With PW91, we obtain for Si4Ge3C (space group P-43m, no. 215) (remark: doubtful: it includes the strain energy of another functional's geometry) a mixing enthalpy with respect to F-43m SiC and F-43m SiGe of 268.2 meV per atom.
With DFT (PBEsol), we obtain for Si8Ge3C5 (space group I-4m2, no. 119) (remark: doubtful: the cell and its end members may not have kept one structure) a mixing enthalpy with respect to F-43m SiC and F-43m SiGe of 428.4 meV per atom.
With r2SCAN meta-GGA, we obtain for Si2GeC (space group P-4m2) (remark: doubtful: the cell and its end members may not have kept one structure) a mixing enthalpy with respect to F-43m SiC and F-43m SiGe of 455.1 meV per atom.
Calculations on Si4GeC3 (space group P-43m) with r2SCAN meta-GGA (remark: doubtful: it includes the strain energy of another functional's geometry) yield a mixing enthalpy with respect to F-43m SiC and F-43m SiGe of 429.0 meV per atom.